With rev-vdW-DF2, we obtain for Hf(NH)Cl(a) → HfNCl(a) + H(a) on HfN(100)-Hf/N (remark: the program warned about an electronic state; the barrier may be too low, as DFT didn't follow the whole path) a TS N···H distance (bond cleavage) of 1.49 Å, a TS imaginary mode frequency with a frozen slab (absolute value) of 1247 cm^-1, a net atomic Bader charges summed over the adsorbate in the transition state of -0.80 e and a ZPE correction to Ea,fwd of -0.12 eV.